First-principles data

With r2SCAN, we obtain for an O atom (bonded to 3 In and 1 Zn; 2.78 Å from the defect) at an O vacancy holding one H (charge -1; as H on metal; the missing O was bonded to 3 In and 1 Ga; nearest metals Ga at 1.5 Å, Zn at 1.9 Å, Ga at 2.2 Å, Zn at 3.2 Å and Ga at 3.3 Å) in amorphous form of InGaZnO4 (remark: such values missed their lab check; a learned potential made the glass; metals trap two of the electrons, and in HSE06 such forms are almost never as stable as charge +1) a quadrupole coupling C_Q of ¹⁷O of 1.47 MHz and a field-gradient asymmetry η of 0.57.